Crystal & Space group & Case & Functional & Lattice parameter a [Å] & Unit-cell parameter b [Å] & c-axis lattice parameter [Å] & ρ [g/cm^3] & Average nearest-neighbour interatomic distance [Å] & Distance from beryllium to the closest atom in its first coordination shell [Å] \\
\hline
Be$_2$HgZnTeSe$_3$ & Cm, No. 8 & biaxially strained by -1.6% in the (001) plane & r2SCAN & 27.19 & 3.914 & 6.951 & 5.989 & 2.367 & 2.224 \\